Calculated properties

According to r²SCAN+rVV10, Cu(110) + 22.3 O/nm² (adsorbed on the bare surface) (0.72 nm² surface cell) (remark: a rebuilt layer, which a real surface needn't reach; from a provisional projection; r2SCAN+rVV10's magnetism here may be an artefact) has a mean ICOHP of the intact back bonds to Cu before the modification (surface Cu bonded to 1 O of the added atoms) of -0.84 eV and a mean ICOHP of the intact back bonds to Cu after the modification (surface Cu bonded to 1 O of the added atoms) of -0.75 eV.
At the PBEsol level, ZrO₂:(Y,Nb) in the polar Pca2₁ phase, on 6.25% and 6.25% of cation sites respectively ((001) layer under equibiaxial strain of -2%, one Zr₂₈Y₂Nb₂O₆₄ special quasi-random cell, domain-wall-free switching through Pbcm with oxygen displaced across the cation layers) (remark: the same calculation in r2SCAN+rVV10 missed its lab check; real films switch at far lower fields) shows an intrinsic coercive field from the path's steepest slope (forward) of 14.9 MV/cm and an intrinsic coercive field from the path's steepest slope (backward) of 14.8 MV/cm.
According to r²SCAN ΔSCF, an O atom (neighbours Ga at 1.86 Å (which has 5 O), In at 2.10 Å (5 O), In at 2.10 Å (5 O); 2.57 Å from the defect) at an O vacancy (charge 0; the missing O was bonded to 3 In and 1 Zn; nearest metals In at 1.4 Å, In at 2.0 Å, In at 2.7 Å, Zn at 2.7 Å and Ga at 3.1 Å) in a-InGaZnO₄ obtained at a quenching rate of 3 K ps⁻¹ (remark: not checked against measurements; a learned potential made the glass; it may ionize in a larger cell) has a core-level O 1s binding-energy shift (relative to its element's mean in the defect-free film) of -0.47 eV.
According to HSE06, a Cr-for-Al substitution (Cr_Al) in magnesium aluminate spinel (Fd3̄m) has a distance from the Cr atom to its nearest neighbour, O (charge +1) of 1.90 Å, a displacement of the Cr atom from the lattice site (charge +1) of 0.00 Å, a distance from the Cr atom to its nearest neighbour, O (charge 0) of 1.97 Å, a displacement of the Cr atom from the lattice site (charge 0) of 0.00 Å, a distance from the Cr atom to its nearest neighbour, O (charge -1) of 2.04 Å and a displacement of the Cr atom from the lattice site (charge -1) of 0.00 Å.
At the HISS level, a P-for-N substitution (P_N) in beta-silicon nitride (3-coordinate N site, mean N–Si bond length 1.74 Å, spin-only moments 1 μB (charge -1) and 0 μB (charge -2), charge -2 in a higher-lying local minimum) (remark: one charge is never the lowest (negative U); such values missed their lab check) shows an emission width at 0 K (hole capture at charge -2) of 0.81 eV.
According to B2GP-PLYP-D3(BJ)//ωB97X-D3(BJ), the gas-phase dissociative ionization e⁻ + GaMeI → GaI + CH3⁺ + 2 e⁻ (remark: not checked against measurements) has a thermochemical threshold energy at 0 K of 10.67 eV.
At the r2SCAN level, a Zn atom (bonded to 4 O; 3.65 Å from the defect) at an O vacancy holding one H (charge +1; as H on metal; the missing O was bonded to 2 Ga and 1 Zn; nearest metals Ga at 1.8 Å, Zn at 1.9 Å, Zn at 2.5 Å, Ga at 3.2 Å and Zn at 3.6 Å) in amorphous Ga-Zn-O with Ga:Zn = 1:2 (remark: not checked against measurements; a learned potential made the glass; includes a lasting rearrangement of the glass; without the cell's charged background, about 0.2 eV higher per unit of positive charge; with the core hole its sign may differ) shows an initial-state Zn 1s binding-energy shift (relative to its element's mean in the defect-free film) of 0.10 eV and an initial-state Zn 1s binding-energy shift (relative to the same atom without the defect) of -0.13 eV.
At the harmonic transition-state theory on RPBE//rev-vdW-DF2 level, SiBr₂Cl₂* → SiBrCl₂* + Br* on the Si-terminated tetragonal MoSi₂(112) surface shows a log10 of the backward rate constant in s⁻¹ (300 °C, per site at unit coverages) of -6.4 and a log10 of the reaction probability per collision from the gas (300 °C) of -12.7.
At the PBEsol + Boltzmann transport level, Heusler MgNi₂In (remark: the same calculation in r2SCAN missed its lab check) shows an electron mean free path at 295 K, as ρλ over the phonon-limited resistivity of 12.3 nm and a current-weighted electron mean free path at 295 K of 15.9 nm.
According to ωB97M-V/C-PCM//B3LYP-D4, the aqueous cleavage of the Si-Si bond of SiH2(OH)-SiH2CH3 (a cluster model of carbon-doped silicon) by F⁻ (3 additional explicit H₂O, etchant at 1 mol L⁻¹, associative reaction path) (remark: this method missed its lab check) has a Gibbs energy barrier at 25 °C (largest rise from the reactants or any minimum reached first) of 73.3 kJ/mol and a log10 of the Eyring rate per bond in s⁻¹ (25 °C, 1 mol/L of etchant) of 0.0.
At the r²SCAN with HSE06 band edges level, a Si-for-Hf substitution (Si_Hf) in ferroelectric orthorhombic hafnia (best-case growth conditions for incorporation, μ_Si = 0 eV and μ_Hf = -1.99 eV with the elemental standard states as zero) (remark: not checked against measurements) shows a formation energy with Fermi level at valence band top (charge 0) of 2.86 eV, a formation energy with Fermi level at valence band top (charge -1) of 7.62 eV, a formation energy with Fermi level at valence band top (charge -2) of 12.64 eV and a formation energy with Fermi level in mid gap of 2.86 eV.
At the PBEsol on HSE06 geometries level, N at an interstitial site (Nᵢ) in monoclinic gallium(III) oxide (charge 0, spin 1/2, about C1 symmetry, nucleus: Ga with 6 O at 1.90 to 2.07 Å, 2.72 Å from the atom with the most spin) shows a quadrupole coupling eQVzz/h of ⁶⁹Ga of -12.4 MHz and a net spin on the atom (in its Voronoi cell) of 0.014 electrons.
According to RPBE//r²SCAN+rVV10, the ligand transfer F* + Hacac → acac* + HF, which hands acac to a top Zr atom (originally bonded to 6 F) on ZrF₄(100) in the β phase (1.54 nm² surface cell) (remark: not checked against measurements) has an adsorption energy before reaction (negative if bound) of -0.25 eV, a reaction energy (from the separated reactants to the separated products) of 0.08 eV, a reaction energy (from the separated reactants to the adsorbed products, before desorption) of 0.24 eV, a desorption energy of the gaseous product of -0.15 eV and a reaction energy (from the separated reactants to the separated products, in the surface's lowest form found) of 0.03 eV.
According to ωB97M-V/SMD//B3LYP-D4, the neutral hydrolysis of the Si-N bond in the silicon oxynitride cluster model Si(NHSiH₃)(OSiH₃)(OH)-NHSiH₃ in water (associative reaction in pure water with 3 more waters included explicitly) (remark: this method missed its lab check; in ωB97M-V/SMD it lies below a neighboring minimum, so is no barrier from that side) has a Gibbs energy of the first transition state relative to the separated reactants (Si-O forms and 2 H transfers, 25 °C) of 85.7 kJ/mol, a Gibbs energy of the second transition state relative to the separated reactants (H transfer, 25 °C) of 83.0 kJ/mol and a Gibbs energy of the third transition state relative to the separated reactants (Si-N breaks, 25 °C) of 23.4 kJ/mol.
According to scalar-relativistic CCSD(T), an isolated pair of neutral N and Al atoms (lowest electronic state found, spin-unrestricted) (remark: unlike r2SCAN's) has a net number of unpaired spins (0.125 Å apart) of 2 and a net number of unpaired spins (1.5 Å apart) of 0.00.
At the ωB97M-V//r²SCAN+rVV10 level, H2O adsorbed on a full inhibitor layer of acetic acid (bound by AcOH + OH* → C2H3O2* + H2O; 4.5 per nm²) on hydroxylated m-ZrO₂(1̄11), bridging OH coverage 4.5 nm⁻² (1.33 nm² supercell) (remark: r2SCAN+rVV10 missed its lab check on layers' densities and losses) shows a molecular adsorption energy (negative if bound) of -1.24 eV.